compound  symmetry  case  theory  remark  result
Nb3Ru4Cu  No. 139  (100) face, 6.6 Å film  DFT-PBEsol  -  density of states within about 0.2 eV of the Fermi energy 1.007 states/eV per atom
SnGe2  No. 12  -  DFT-r2SCAN  -  density of states within about 0.2 eV of the Fermi energy 0.020 states/eV per atom
Zr3As2  -  thin (001)-oriented layer, about 10 Å thick  DFT-PBEsol  -  density of states within about 0.2 eV of the Fermi energy 0.821 states/eV per atom
Ta4Mn  No. 87  -  DFT-HSE06  -  density of states within about 0.2 eV of the Fermi energy 0.638 states/eV per atom
La6Al7  No. 166  (10-11) face, 14.9 Å film  DFT-PBEsol  -  density of states within about 0.2 eV of the Fermi energy 0.874 states/eV per atom
Pd3Sn  No. 139  (100) face, 8.1 Å film  DFT-PBEsol  -  density of states within about 0.2 eV of the Fermi energy 0.503 states/eV per atom
BaMgAg  -  thin (001)-oriented layer, about 9 Å thick (on the ordered crystal's own axes), with Eu for the outermost Ba  DFT-HSE06  doubtful  density of states within about 0.2 eV of the Fermi energy 0.544 states/eV per atom
Zr3FeCu  No. 12  (100) face, 7.8 Å film  HSE03  -  density of states within about 0.2 eV of the Fermi energy 0.835 states/eV per atom
NiAg2Cu4  No. 160  (11-20) face, 5.3 Å film  DFT-PBEsol  -  density of states within about 0.2 eV of the Fermi energy 0.574 states/eV per atom; spin polarisation in the vicinity of the Fermi level -32.46 %; maximum local spin moment 0.407 μB
Zr6C5  No. 12  (110) face, 4.7 Å film  DFT (LDA)  -  density of states within about 0.2 eV of the Fermi energy 0.785 states/eV per atom
Hf2Ni4ZnGa  P-3m1  -  r2SCAN+rVV10  -  density of states within about 0.2 eV of the Fermi energy 0.623 states/eV per atom
Pt2Au  -  thin (0001)-oriented layer, about 14 Å thick ({111} on the underlying cubic axes), with Pd for the outermost Pt  r2SCAN+SOC  -  density of states within about 0.2 eV of the Fermi energy 0.921 states/eV per atom